Calculated properties

[rev-vdW-DF2] ScCl₂* on Al/Sc-terminated Al₃Sc(111): nearest surface Al distance from adsorbate Sc = 2.70 Å, shortest bond from adsorbate Sc to surface Sc = 3.58 Å, nearest surface Sc distance from adsorbate Cl = 2.63 Å, scandium–chlorine bond length in the adsorbate = 2.44 Å